Task: estimate the r2SCAN+rVV10 result for spinel Y2MgTe4 (calculated at 300 K).
Answer: phononic part of the thermal conductivity 3.4 W/(m K), lattice thermal conductivity without isotope scattering 3.5 W/(m K), κ_L at 100 nm grain size 1.8 W/(m K), lattice thermal diffusivity 3.0 mm²/s, heat capacity at constant volume (C_v) 1.15 MJ/(m³ K) and heat-capacity-weighted mean anharmonic linewidth relative to frequency (%) 1.2

Q: What does r2SCAN+rVV10 give for monoclinic BaCa5Te6 [C2/m] (calculated at 600 K)?
A: The a-axis phonon thermal conductivity κ_ph is 2.2 W/(m K), the lattice thermal conductivity along the b axis is 2.0 W/(m K) and the κ_lat (c axis) is 2.3 W/(m K).

Q: What does r2SCAN meta-GGA give for monoclinic Ca2ZnPN [P21/m] (calculated at 300 K)?
A: The phononic part of the thermal conductivity is 5.2 W/(m K), the lattice thermal conductivity without isotope scattering is 5.3 W/(m K), the κ_L at 100 nm grain size is 3.5 W/(m K), the lattice thermal diffusivity is 2.7 mm²/s, the heat capacity at constant volume (C_v) is 1.94 MJ/(m³ K) and the heat-capacity-weighted mean anharmonic linewidth relative to frequency (%) is 1.7.

Task: estimate the r2SCAN+U result for ScMoO4 [Pbcn] (at 300 K).
Answer: phononic part of the thermal conductivity 6.5 W/(m K), lattice thermal conductivity without isotope scattering 6.6 W/(m K), κ_L at 100 nm grain size 4.8 W/(m K), lattice thermal diffusivity 2.4 mm²/s, heat capacity at constant volume (C_v) 2.73 MJ/(m³ K) and heat-capacity-weighted mean anharmonic linewidth relative to frequency (%) 2.2